Compound; System; Theory; Remark; Result
third transition state of H₂PO₄⁻ attack on the silicon nitride model cluster SiF₃-N(SiH₃)₂ in aqueous solution (Si–N cleavage pathway); "3 further explicit waters, etchant at 1 mol/L, associative path; at this point: Si-O forms"; B3LYP-D4/C-PCM; -; "Si-N distance (bond to the leaving group) 1.752 Å; magnitude of the imaginary frequency 83 cm-1; Si-O distance (forming bond) 2.891 Å; angle between the forming bond and the bond to the leaving group 79 degrees"
bond scission of adsorbed CH₂NH that gives CHNH* and H* on platinum (111); -; rev-vdW-DF2; -; "C-H distance in the transition state (breaking bond) 1.36 Å; magnitude of the transition state's imaginary frequency (rigid slab) 663 cm-1; net Bader charge on the adsorbate in the transition state -0.04 e; zero-point correction to the forward barrier -0.18 eV"
α-AlF3(01-12) at its sixfold site; "ligand transfer F* + BCl3 → Cl* + BFCl2, which hands Cl to a top Al atom (originally bonded to 6 F; already with 2 Cl in place of as many F), 1.92 nm² cell"; ωB97M-V//r2SCAN+rVV10; "not checked against measurements; a state may be metastable"; reaction energy (from the separated reactants to the separated products, in the surface's lowest form found) 0.62 eV
the reaction WCl5* → WCl4* + Cl* on Si-terminated tetragonal WSi2(112); -; harmonic transition-state theory on r2SCAN+rVV10//rev-vdW-DF2; "the same calculation in rev-vdW-DF2 missed its lab check on barriers; a reactant or product has no intact minimum; further bonds break past the saddle"; "log10 of the forward rate constant in s⁻¹ (200 °C) 12.1; log10 of the forward rate constant in s⁻¹ (300 °C) 12.3; log10 of the forward rate constant in s⁻¹ (400 °C) 12.4; log10 of the reaction probability per collision from the gas (300 °C) 0.0"
gaseous SnClI3; name: chlorotriiodotin; ωB97M-V//ωB97X-D3(BJ); -; "I 5p share of the extra electron's orbital in the relaxed anion 57 %; Sn 5s share of the extra electron's orbital in the relaxed anion 31 %; Cl 3p share of the extra electron's orbital in the relaxed anion 4 %; root-mean-square radius of the extra electron's orbital in the relaxed anion 2.9 Å"
In-Ga-O in the amorphous phase (In:Ga at. ratio 1:1); O atom (bonded to 2 In and 1 Ga at 1.89 to 2.10 Å), defect-free, melt-quenched sample 2; r2SCAN with semicore states; "such values missed their lab check; a learned potential made the glass"; quadrupole coupling C_Q of ¹⁷O 4.13 MHz
InGaZnO₄ (amorphous, quench rate = 270 K/ps); Ga atom (bonded to 5 O at 1.81 to 2.12 Å), defect-free, melt-quenched sample 4; DFT (r2SCAN); "such values missed their lab check; a learned potential made the glass; the sign means little, as η is near 1"; "quadrupole coupling C_Q of ⁷¹Ga 20.8 MHz; field-gradient asymmetry η 1"
Mo(110) (clean surface); "reaction MoO2Cl2 → MoO2Cl* + Cl* at a full inhibitor layer of butanal (bound by butanal → C4H7O* + ½ H2; 5.9 per nm²), slab cell with a surface area of 1.54 nm²"; r2SCAN+rVV10; "not checked against measurements; from a constrained structure, not a true saddle; the inhibitors move aside, over an unknown barrier"; transition-state energy (relative to the separated reactants) 0.93 eV
W(110) (clean surface); "reaction Hf(NMe2)4 → C8H23HfN4* + H* (by C-H scission; Hf(NMe2)4 = tetrakis(dimethylamido)hafnium) at a full inhibitor layer of iodoethane (bound by EtI → C2H4* + I* + ½ H2; 2.7 per nm²), less one molecule per cell,, slab cell with a surface area of 1.48 nm²"; optB88-vdW//r2SCAN+rVV10; "not checked against measurements; the inhibitors move aside, over an unknown barrier; the reference layer relaxed to a lower form"; "transition-state energy (relative to the separated reactants) -0.08 eV; activation barrier (from the adsorbed state) 1.03 eV; shift of the transition-state energy by the inhibitor (inhibited less uninhibited surface, each at its best site) 2.84 eV; reaction energy (from the separated reactants to the adsorbed products) -1.45 eV"
normal spinel MgAl₂O₄; aluminum-site germanium (Ge_Al); hybrid DFT (HSE06); "the host's gap may be too narrow; this method missed its lab check"; "transition level above valence band (+1/-1) 5.49 eV; transition level below conduction band (+1/-1) 1.69 eV"
polar orthorhombic HfO₂ with Ce substituting for 37.5% of the cations; zero stress, one Hf₂₀Ce₁₂O₆₄ special quasirandom structure (SQS); hybrid DFT (HSE06); "not checked against measurements; the polar phase is strongly distorted"; theoretical band gap (counting any defect levels) 3.84 eV
(0001) face of ruthenium with 25% of its hcp hollows filled by oxygen in a 2×2 superstructure; "C atom (bonded to H, 2 C and Pt; one of 2 alike) of intact adsorbed Pt(MeCp)Me3, coverage 0.99 × 10¹⁴ cm⁻²"; PBEsol ΔSCF on r2SCAN+rVV10 geometries; "not checked against measurements; partly dissociated, with a bond stretched by over 18%"; core-level C 1s binding-energy shift (relative to C bonded to H, 2 C and Pt in gaseous Pt(MeCp)Me3, 1.43, 1.43 and 2.33 Å from its heavy neighbours, after adding the adsorbate-free surface's work function) -0.68 eV